Calculated properties

Task: estimate the r2SCAN meta-GGA result for Bi2AuAgCaBa in No. 12 (remark: doubtful: it includes the strain energy of another functional's geometry).
Answer: formation energy -0.77 eV/atom

Q: What does r2SCAN meta-GGA give for Mg3Ti4Al intermetallic in No. 123 (constrained to the Mg3Sc4Al lattice)?
A: The net magnetic moment is 0.63 μB/atom.

Task: estimate the HSE06 hybrid DFT result for Ni2CuAl intermetallic in No. 139 (biaxial ε∥ = +0.5%, (001) plane).
Answer: theoretical band gap 0.00 eV

Q: What does PET-OMAD-S (machine-learned potential) give for HfPt2Ga intermetallic in No. 194?
A: The volume is 16.8 Å³/atom.

Q: What does DFT (PBEsol) give for Th4N4I3Br in I4mm?
A: The hole mass (harmonic mean over directions) is 1.020 m_e, the shear modulus (Hill average) is 23.01 GPa, the Young's modulus (Hill average) is 54.17 GPa, the elastic constant C11 is 152.6 GPa and the elastic constant C12 is 21.06 GPa.

Task: estimate the r2SCAN+D3(BJ) result for N2H8AtCl in No. 216.
Answer: lowest optical phonon at the zone centre (negative if imaginary) 76.56 cm⁻¹, mean electronic relative permittivity 3.168, long-wavelength refractive index (mean over directions) 1.780 and birefringence (extraordinary less ordinary index) 0.000

Q: What does B1WC give for CsKPH in P3m1 (remark: without LO-TO splitting)?
A: The highest zone-center phonon frequency is 2161 cm-1.

Q: What does r2SCAN meta-GGA give for NbSrNO2 in No. 99?
A: The volume is 14.0 Å³/atom.

Q: What does PET-OMat-S (machine-learned potential) give for InSiCN in P3m1?
A: The bulk modulus is 157 GPa.

Task: estimate the DFT (PBEsol) result for SrIrRhSe6 in P312.
Answer: formation energy -0.52 eV/atom

Task: estimate the PET-OMAD-S (machine-learned potential) result for Sn3Mg4GeSb8 in No. 1.
Answer: volume 33.5 Å³/atom

Task: estimate the r2SCAN meta-GGA result for strontium palladium platinum arsenide (Sr4Pd3PtAs4) in No. 5.
Answer: volume 23.3 Å³/atom